Calculated properties

1. CsCl-type LiPd: AM05 density of states within about 0.2 eV of the Fermi level 0.360 states/eV per atom, mean Fermi velocity 7.190 10⁵ m/s
2. Al4Hf2La (space group I4/mmm), on the lattice of LaNb2Al4: optB88-vdW density of states within about 0.2 eV of the Fermi level 0.865 states/eV per atom
3. Pt2YSr (space group Amm2), on the lattice of CaYPt2: HSE06 density of states within about 0.2 eV of the Fermi level 0.384 states/eV per atom, mean Fermi velocity 5.726 10⁵ m/s
4. Ta3W2Co (space group P4/mmm): WC density of states within about 0.2 eV of the Fermi level 0.857 states/eV per atom
5. In2AgNb (space group P4/mmm): r2SCAN density of states within about 0.2 eV of the Fermi level 0.274 states/eV per atom, mean Fermi velocity 5.893 10⁵ m/s, Drude plasma energy (mean over directions) 4.110 eV, Drude plasma energy (in the basal plane) 4.022 eV, Drude plasma energy (along c) 4.280 eV, resistivity times mean free path, ρλ (mean over directions) 22.18 10⁻¹⁶ Ω m²
6. IrRhZnAl (space group F-43m), -2.4% biaxial strain in the (110) plane, other dimensions held: optB88-vdW density of states within about 0.2 eV of the Fermi level 0.247 states/eV per atom, mean Fermi velocity 9.192 10⁵ m/s, energy relative to the unstrained cell 25.92 meV/atom, mean in-plane stress, positive in tension -13.38 GPa
7. Zr2N (space group I4_1/amd), +3% biaxial strain in the (001) plane: HSE06 density of states within about 0.2 eV of the Fermi level 0.373 states/eV per atom, energy relative to the unstrained cell 32.64 meV/atom, mean in-plane stress, positive in tension 9.917 GPa
8. Pb3HgS2Se2 (space group Pmm2): LDA density of states within about 0.2 eV of the Fermi level 0.106 states/eV per atom